Simulation summary

compound, system, functional, log10 k (k in s⁻¹) at 200 °C, log10 k (k in s⁻¹) at 300 °C, log10 k (k in s⁻¹) at 400 °C
inward diffusion of N at the Mo(111) surface, "1.9 N atoms/nm², from its most stable site on the surface to that up to 2.15 Å deep", r2SCAN+rVV10 + harmonic transition-state theory on rescaled rev-vdW-DF2 geometries and vibrations, -21.3, -15.3, -11.2